When the reaction Ni(CH2CHCH2)(Cp)* → Ni(CH2CHCH)(Cp)* + H* on Ni-terminated δ-Ni2Si(100) (axes b < a < c) precovered with 13.4 Si per nm² (surface cell area 1.05 nm²) is calculated with r2SCAN+rVV10//rev-vdW-DF2 (remark: the same calculation in rev-vdW-DF2 missed its lab check on clean surfaces' barriers; the surface itself rearranges; it binds differently on the clean surface), the energy of the transition state less that on the clean surface, both relative to the gas is 2.04 eV.

When the reaction Zn(C2H5)2(g) + NH2* → NH(ZnC2H5)* + C2H6(g) (exchange with a surface group; the two bonds swap partners) at a surface Al atom on otherwise clean AlN(10-10) (a neighbouring N bears H, 1.23 nm² cell) is calculated with RPBE//r2SCAN+rVV10 (remark: not checked against measurements; a barrierless path may exist; a higher saddle may lie on the way; a lower path may exist; the saddle covers only a later part of the step; the saddle covers only part of the step), the reverse barrier (from the adsorbed products) is 0.50 eV.

We ran harmonic transition-state theory on RPBE//rev-vdW-DF2 on the reaction (CH3)2NNH2* → N(CH3)2* + NH2* on Ir(111) precovered with 3.1 acac per nm² (1.61 nm² cell, acac: acetylacetonate) (remark: the layer has a lower arrangement that the search missed; the layer rearranges into a higher form than its reference, and a lower one may exist; the search may have missed a lower arrangement of the layer; may be too fast, as any rise to the separated fragments isn't counted; the reactant is unbound in this method, so this means little) and found that its log10 of the forward rate constant in s⁻¹ (200 °C) is -12.5, its log10 of the forward rate constant in s⁻¹ (300 °C) is -8.5 and its log10 of the forward rate constant in s⁻¹ (400 °C) is -5.7.

When the reaction Br* + H* → HBr(g) (recombinative desorption) at two neighbouring top atoms (Si-Br and Si-H) on otherwise H-covered Si(111) (1.15 nm² cell) is calculated with HSE06-D3(BJ)//r2SCAN+rVV10 (remark: its k-points omit Γ, so the gap may be too wide), the computed gap of the thin slab with its surface states (before the step) is 1.68 eV, the highest occupied level of the slab (before the step, relative to vacuum) is -5.45 eV, the lowest unoccupied level of the slab (before the step, relative to vacuum) is -3.77 eV, the computed gap of the thin slab with its surface states (after the step, with any gaseous product gone) is 1.45 eV, the highest occupied level of the slab (after the step, with any gaseous product gone, relative to vacuum) is -5.27 eV and the lowest unoccupied level of the slab (after the step, with any gaseous product gone, relative to vacuum) is -3.82 eV.

We ran transition-state theory on PBEsol with r2SCAN+rVV10's prefactor on a single Sb adatom at a type-A step edge (square microfacet) of Cu(111) (remark: the same calculation in r2SCAN+rVV10 missed its lab check on barriers; the prefactor is assumed, and may be tenfold off) and found that its rate per path of descending the step by exchange (25 °C) is 5.5e+09 s⁻¹, its rate per path of descending the step by exchange (100 °C) is 1.7e+10 s⁻¹ and its rate per path of descending the step by exchange (250 °C) is 6.4e+10 s⁻¹.

When the reaction H(surface) + HCl(g) → Cl(surface) + H2(g) on H-terminated Ge(110) (one H per top Ge atom) with 2.2 H per nm² replaced by Cl (1.36 nm² surface cell) is calculated with rev-vdW-DF2//r2SCAN+rVV10 (remark: r2SCAN+rVV10 missed its lab check on metals), the mean reaction energy (from zero up to this coverage) is -0.75 eV and the mean reaction energy (from 0.7 per nm² up to this coverage) is -0.73 eV.

We ran r2SCAN+rVV10 on the reaction As-As + HF → As-F + H-As of one molecule with one As-As bond in a-As2Se3 (at one 2.52 Å bond picked as typical, with the attacked As bonded to 2 Se and 1 As, and the leaving As to 2 Se and 1 As at angles of 93° and 106° to the bond, in the product) (remark: a learned potential made the glass) and found that its Bader charge of the attacked As is 0.94 e, its Bader charge of the leaving As is 0.69 e, its Bader charge of the molecule's F is -0.72 e and its Bader charge of the transferred H is -0.25 e.

When the reaction SiH3Cl* → SiH3* + Cl* on Si-terminated C54-TiSi2(111) precovered with 15.4 F per nm² (1.36 nm² cell) is calculated with harmonic transition-state theory on RPBE//rev-vdW-DF2 (remark: the layer has a lower arrangement that the search missed; the barrier may be too high, as the path starts above the reactants' lowest state; the surface itself rearranges; counts from the reactant's rearranged layer; the top may be too high, as its layer is in a higher form than the reactant's; may include a further rebuilding of the surface), the log10 of the reaction probability per collision from the gas (300 °C, if the layer doesn't block it) is -31.1.

When a free-standing (100) slab, 1.1 nm thick, of CuAl2 (space group I4/mcm, No. 140) ([001] transport at 300 K, 11-atomic-layer slab with two Al-terminated surfaces, each cleaved 1.09 Å above the underlying Al layer, top side carrying an ordered H adlayer of 3.5 × 10¹⁴ atoms/cm², from projections onto atom-centered spheres) is calculated with r²SCAN (remark: partly reconstructed from the ideal cut), the share of the ballistic conductance (layer 6 from the top, Cu) is 16.2 %, the share of the ballistic conductance (layer 7 from the top, Al) is 6.5 %, the share of the ballistic conductance (layer 8 from the top, Al) is 6.5 %, the share of the ballistic conductance (layer 9 from the top, Cu) is 17.1 %, the share of the ballistic conductance (layer 10 from the top, Al) is 7.4 % and the share of the ballistic conductance (layer 11 from the top, Al) is 6.9 %.

We ran HSE06 on r2SCAN geometries on an O atom (bonded to 1 In, 1 Ga and 2 Zn; 2.76 Å from the defect) at an O vacancy holding one H (charge +1; as H on metal; the missing O was bonded to 2 In, 1 Ga and 1 Zn; nearest metals Ga at 1.7 Å, In at 2.2 Å, In at 2.5 Å, Zn at 2.5 Å and Ga at 3.2 Å) in amorphous mixed oxide of indium, gallium and zinc in the atomic proportions 2:1:3 (remark: such values missed their lab check; a learned potential made the glass) and found that its quadrupole coupling C_Q of ¹⁷O is 2.67 MHz.

We ran LAK on r2SCAN geometries on an O atom (bonded to 2 In and 1 Zn; 2.79 Å from the defect) at an O vacancy (charge +2; the missing O was bonded to 1 In and 2 Ga; nearest metals Ga at 1.8 Å, In at 2.4 Å, Ga at 2.7 Å, Ga at 3.2 Å and In at 3.6 Å) in amorphous mixed oxide of indium, gallium and zinc in the atomic proportions 1:1:2 (remark: such values missed their lab check; a learned potential made the glass) and found that its quadrupole coupling C_Q of ¹⁷O is 3.92 MHz.

We ran HSE06 ΔSCF on an N atom (bonded to 1 H at 1.02 Å and 2 Si at 1.77 to 1.79 Å; bonded to the added H; 0.4 Å into the Si from the interface) at interstitial H (charge +1; 0.4 Å into the amorphous Si3N4 from the interface) in a stack of Si3N4 on Si(001) (remark: atoms' shifts narrowly missed their lab check; one small model of the interface; a bond of the stack has broken) and found that its core-level N 1s binding-energy shift (relative to the same atom without the defect) is 0.70 eV.